First-principles data

AM05 gives AgAlS2 (P3m1) (remark: without LO-TO splitting) a top optical phonon of 443 cm⁻¹.
SevenNet-0 (machine-learned potential) predicts that CdSSe2Sn3Te (Amm2, orthorhombic) (using the CdZn3TeSSe2 cell parameters) has a lowest optical phonon at the zone centre (negative if imaginary) of -75.80 cm⁻¹.
PBEsol predicts that W2AgCuAl8 (P312) has a volume of 15.1 Å³ per atom.
HSE06 predicts that InB3N3P (R3m) has a calculated band gap of 1.14 eV.
HSE06 gives GeO4V (I-4, tetragonal) ([001] axis strained uniaxially by -3%) a volume of 18.3 Å³ per atom.
r2SCAN gives IrPt10Rh (C2/m, monoclinic) (+4.5% (001) biaxial strain) a lattice constant a of 8.177 Å, a lattice constant b of 8.179 Å, a lattice constant c of 5.906 Å, a density of 20.12 g/cm³, a mean distance to the nearest neighbour of 2.739 Å and a shortest distance from Ir to its first shell of neighbours of 2.730 Å.
PBEsol predicts that LiSn2I5 (C2) (+2% uniaxial strain along [100], other dimensions held) has a lowest optical phonon at the zone centre (negative if imaginary) of 25.57 cm⁻¹, a mean electronic relative permittivity of 8.034 and a long-wavelength refractive index (mean over directions) of 2.834.
PBEsol predicts that Mo7Ti (P4/mmm, tetragonal) has a density of states within about 0.2 eV of the Fermi level of 0.496 states/eV per atom.
vdW-DF-cx predicts that ZrTiMo2Si2 (P4mm) has a calculated band gap of 0.00 eV.
MACE-MPA-0 (machine-learned potential) predicts that InS2Sc (P6_3/mmc, hexagonal) (remark: without LO-TO splitting) has a top optical phonon of 352 cm⁻¹.
r²SCAN+rVV10 predicts that La2ZnGa (Pmm2) has a volume of 25.2 Å³ per atom.
vdW-DF3-opt2 predicts that ordered Al0.25Ga0.75OF (P3m1, trigonal) has a mean electron mass of 0.32 electron masses.
HSE06+D3(BJ) gives ZrSn2S4Se2 (P3m1) (+1.5% uniaxial strain along [11-20]) a calculated band gap of 1.20 eV.
PET-OMat-S (machine-learned potential) gives AlPdY4Zn2 (R-3m, rhombohedral) a bulk modulus of 67 GPa.
r2SCAN gives Co2Zn2Ge (P-3m1) (-2.4% uniaxial strain along [11-20]) a density of states within about 0.2 eV of the Fermi level of 0.578 states/eV per atom, an energy relative to the unstrained cell of 4.082 meV/atom and a uniaxial stress, positive in tension of -3.954 GPa.
vdW-DF3-opt1 predicts that AlRh2Ta (P4/mmm, tetragonal) has an energy of formation of -0.81 eV per atom.
PBEsol predicts that iron thiogallate (P-42m, tetragonal) (using the FeGa2Se4 cell parameters) has a net moment of 0.57 μB per atom.
PBEsol gives ordered W1.5Mo0.5Ru (P4/mmm, tetragonal) a resistivity times mean free path, ρλ (along c) of 7.643 10⁻¹⁶ Ω m².
r2SCAN predicts that As2BaMg2 (Fddd, orthorhombic) has a density of 4.072 g/cm³, a mean distance to the nearest neighbour of 2.748 Å, a lattice constant a of 8.700 Å, a lattice constant b of 11.04 Å, a lattice constant c of 11.40 Å and a shortest distance from Mg to another atom of 2.613 Å.
r²SCAN+D4+SOC gives AgSbS (C2/m) a volume of 23.8 Å³ per atom.
rSCAN predicts that CTiY (P4/nmm, tetragonal) has a density of states within about 0.2 eV of the Fermi level of 0.735 states/eV per atom.
LDA predicts that CuBr3 (C2/m) has a density of states within about 0.2 eV of the Fermi level of 1.330 states/eV per atom.
r²SCANh+SOC predicts that Y2HfTiN2O4 (C2) has a volume of 12.2 Å³ per atom.
r2SCAN predicts that Lu2S2Te (Immm, orthorhombic) has an energy of formation of -2.08 eV per atom.